Computed values

With r²SCAN, we obtain for Cu4Zn3Al2 (#164) a ρλ product along the least favorable axis of 13.1 ×10⁻¹⁶ Ω m².

Calculations on SrLaMg2 (#225) with r²SCAN yield an average Bader charge of Sr of 1.16 e, an average Bader charge of La of 0.60 e and an average Bader charge of Mg of -0.88 e.